[BEEF-vdW on rev-vdW-DF2 geometries] clean Cu2O(111) surface, ordered monolayer of the carboxylic acid C13H23F3O2 (R-COOH → RCOO* + H*, R = 12,12,12-trifluorododecyl, H* on a surface anion) (remark: not checked against measurements; a non-stoichiometric surface may be more stable; a small difference, which magnifies errors; at one density or more, protons moved, so the layer isn't quite the equation's product; at one density or more, includes a rearrangement of the surface): reaction energy per added molecule (on going from 2.15 to 3.23 per nm², negative if favourable) = -2.5 eV
[RPBE] interstitial N at the coincidence interface of Si-terminated CoSi2(111) with N-terminated wurtzite AlN(000-1), 1 solute per 1.10 nm², 9:13 surface unit cell match, twist angle 13.9°, AlN strain 0.7% and 0.7% (remark: the same calculation in r2SCAN missed its lab check; an idealized interface, with no sites tried inside the AlN; the conductor would break within itself first; includes a transfer of charge that parted faces wouldn't have): Rice-Wang change in the work of separation per solute atom (negative if embrittling) (solute on the AlN fracture surface) = -0.49 eV
[PBEsol on HSE06 geometries] amorphous ZrO2 film on amorphous Al2O3, interstitial H (charge +1; 2.2 Å into the amorphous Al2O3 from the interface; nearest its centre are H at 0.0 Å, O at 1.0 Å and O at 1.6 Å) in a stack (remark: atoms' shifts narrowly missed their lab check; one small model of the interface; includes a wider rearrangement of the stack): initial-state Al 2p binding-energy shift caused by the defect (one atom 3.4 Å from the defect's centre) = 0.22 eV, initial-state O 1s binding-energy shift caused by the defect (one atom 3.4 Å from the defect's centre) = 0.12 eV, initial-state O 1s binding-energy shift caused by the defect (one atom 3.5 Å from the defect's centre) = 0.38 eV
[RPBE//rev-vdW-DF2] reaction C2H2* → 2 CH* on N-terminated ε-TaN(10-11) (remark: not checked against measurements): reaction energy (each species adsorbed separately) = -0.51 eV